Crystal	Case	Method	Remark	Result
decomposition of CH3CHCH* to CH3CCH* and H* on the Sc/Si-terminated (010) surface of ScSi indexed with c < a < b	-	harmonic transition-state theory on RPBE//rev-vdW-DF2	the program warned about an electronic state	log10 of the forward rate coefficient in s⁻¹ at 200 °C 1.3; log10 of the forward rate coefficient in s⁻¹ at 300 °C 3.5; log10 of the forward rate coefficient in s⁻¹ at 400 °C 5.0; log10 of the reverse rate constant in s⁻¹ at 300 °C, per site at unit coverages 8.3
reaction MoCp(CO)2(NO)* → Mo(CO)2(NO)* + (Cp)* on Mo(110) precovered with 4.6 H per nm²	1.75 nm² cell	harmonic transition-state theory on optB88-vdW//rev-vdW-DF2	the same calculation in rev-vdW-DF2 missed its lab check on clean surfaces' barriers; DFT didn't follow the whole path; may be too fast, as any rise to the separated fragments isn't counted	log10 of the forward rate coefficient in s⁻¹ at 200 °C -14.9; log10 of the forward rate coefficient in s⁻¹ at 300 °C -9.9; log10 of the forward rate coefficient in s⁻¹ at 400 °C -6.4; log10 of the probability of reaction per impinging gas molecule at 300 °C, provided the layer does not block it 0.0